r2SCAN+rVV10 run on K2Cu(C2O4)2·4H2O (P21/c) finished: bulk layer spacing d = 7.29 angstrom, minimum interlayer atom–atom distance = 1.77 angstrom
r2SCAN+rVV10 with HSE06 band edges run on ordered Mg0.5Cd0.5Te (R3m), cadmium-site indium (InCd) finished: number of unpaired electrons in the +1 charge state = 0.00, number of unpaired electrons in the 0 charge state = 1, number of unpaired electrons in the -1 charge state = 0.00
DFT-HSE06 run on (001)-oriented IrBa3O6 surface (C2/m), a half-occupied layer of Ba termination above O, from the bulk band edges finished: E_vac − E_CBM = 1.29 eV
r2SCAN+rVV10 with HSE06 band edges run on SbAsSe3 (Pnma), N on Se's site, site 4c at 0.3 0.25 0.71, in the growth that favours it most finished: energy of formation for net charge +1 with the electron chemical potential at the VBM = 3.04 eV, energy of formation for net charge 0 with the electron chemical potential at the VBM = 2.93 eV, energy of formation for net charge -1 with the electron chemical potential at the VBM = 2.94 eV
DFT-r2SCAN run on (001)-oriented GaNa3B4O9 surface (P21/m), GaO termination above 2 O, from the bulk band edges finished: valence band maximum below the vacuum level = 6.85 eV
DFT-r2SCAN run on (100)-oriented SnCaSr surface (Pnma), Sr termination above Ca, from the bulk band edges finished: E_vac − E_CBM = 1.72 eV
DFT-HSE06 run on SrBi2Ta2O9 (Cmc21), (100) surface, ending in O over Bi, from the bulk band edges finished: valence band maximum below the vacuum level = 5.76 eV
r2SCAN+rVV10 run on Te4O9 (R-3) finished: energy above the convex hull = 0.0 meV/atom, cohesive energy per atom = 3.84 eV atom⁻¹, D_calc = 5.98 g cm⁻³, formation energy E_f calculated with spin–orbit coupling (SOC) = -1.078 eV atom⁻¹; vs measured: density 5.9 g/cm³ (single crystal)